First-principles data

r2SCAN+U gives Ca2CrSbO6 (P21/m) a formation enthalpy of -2.61 eV/atom.
DFT (r2SCAN) predicts that BeTa4B7 (No. 187) has a formation enthalpy of -0.71 eV/atom.
DFT (r2SCAN) predicts that La2NiZnPb2 (P3m1) has a formation enthalpy of -0.56 eV/atom.
In experiments on CdSiP2 (I-42d), the formation enthalpy is -108.8 kJ/mol, or -0.2819 eV/atom. hybrid DFT (HSE06) predicts that cadmium silicon diphosphide chalcopyrite has a formation enthalpy of -0.27 eV/atom.
r2SCAN+rVV10 predicts that BaSi3P2S4 (No. 5) has a formation enthalpy of -0.93 eV/atom.
DFT (r2SCAN) gives MgBaSi (No. 129) a formation enthalpy of -0.48 eV/atom.
r2SCAN+rVV10 predicts that BeMg2N2 (No. 139) has a formation enthalpy of -0.98 eV/atom.
DFT (PBE) predicts that BaZn2Ge2 (I4/mmm) has a formation enthalpy of -0.40 eV/atom.